DFT results

We ran rev-vdW-DF2 on the reaction HfCp2* → Hf(cyclo[CCHCHCHCH])(Cp)* + H* on Hf/N-terminated HfN(100) (remark: this method missed its lab check) and found that its activation barrier from the adsorbed reactant is 0.90 eV.